dinickel silicide (space group Pnma), Fe impurity, rich limits from the elemental reference phases or the onset of spontaneous vacancy formation, neglecting secondary compound phases by optB86b-vdW on r²SCAN geometries (remark: the same calculation in r2SCAN missed its lab check) → Q (V_Ni mechanism, equilibrium, Ni-rich, from the most stable site) 2.74 eV, activation energy for Ni-vacancy-mediated diffusion at equilibrium under Si-rich conditions, referenced to the most stable site 1.60 eV
Al3Ni2 (space group P-3m1), Au impurity, rich limits from the elemental reference phases or the onset of spontaneous vacancy formation, neglecting secondary compound phases by optB86b-vdW on r²SCAN geometries (remark: the same calculation in r2SCAN missed its lab check; this route is in doubt) → Q (V_Ni mechanism, equilibrium, Ni-rich, from the most stable site) 5.23 eV, activation energy for Al-vacancy-mediated diffusion at equilibrium under Ni-rich conditions, referenced to the most stable site 2.70 eV, activation energy for Ni-vacancy-mediated diffusion at equilibrium under Al-rich conditions, referenced to the most stable site 2.93 eV, Q (V_Al mechanism, equilibrium, Al-rich, from the most stable site) 5.54 eV